DFT results

At the dielectric-dependent range-separated hybrid r²SCAN level, In adatom on free-standing monolayer 2H-WSe2 (remark: a charge is only barely stable) shows a thermodynamically stable charge state with the Fermi level at mid-gap of 1 e, a maximum stable defect charge q_max of 1 e and a most negative thermodynamically stable charge of -1 e.
According to dielectric-dependent range-separated hybrid r²SCAN, Pt_Mo in free-standing monolayer 2H-MoSe2 (remark: a charge is only barely stable) has a thermodynamically stable charge state with the Fermi level at mid-gap of 0.00 e, a maximum stable defect charge q_max of 1 e and a most negative thermodynamically stable charge of -2 e.
According to r²SCAN+rVV10, Se_N defect in a freestanding h-BN monolayer has a thermodynamically stable charge state with the Fermi level at mid-gap of 0.00 e.
According to HSE06, C-for-S substitution in a suspended 2H Janus MoSSe monolayer has a thermodynamically stable charge state with the Fermi level at mid-gap of 0.00 e, a maximum stable defect charge q_max of 0.00 e and a most negative thermodynamically stable charge of -1 e.
According to r²SCAN+rVV10, interstitial S inside the layer in free-standing monolayer MoS2 (2H) under 2% biaxial tension has a thermodynamically stable charge state with the Fermi level at mid-gap of 0.00 e.
At the dielectric-dependent range-separated hybrid r²SCAN level, Zr on Mo's site beside a vacancy of Te in free-standing monolayer 2H-MoTe2 shows a thermodynamically stable charge state with the Fermi level at mid-gap of -1 e, a maximum stable defect charge q_max of 1 e and a most negative thermodynamically stable charge of -2 e.
At the HSE06 level, Cl on S's site beside a vacancy of S across the layer in free-standing monolayer 2H-WS2 shows a thermodynamically stable charge state with the Fermi level at mid-gap of 0.00 e, a maximum stable defect charge q_max of 1 e and a most negative thermodynamically stable charge of -1 e.
At the HSE06 level, Sb substituting for In in free-standing monolayer InSe shows a thermodynamically stable charge state with the Fermi level at mid-gap of 0.00 e, a maximum stable defect charge q_max of 2 e and a most negative thermodynamically stable charge of 0.00 e.